Simulation summary

With r2SCAN+rVV10, we obtain for one Ne atom on free-standing monolayer 1H-MoS2 with two neighbouring S vacancies in the upper face (remark: bonds of the sheet break open; new bonds form within the sheet) a ZPE corr. at the pass-through TS vs. free gas of 0.042 eV.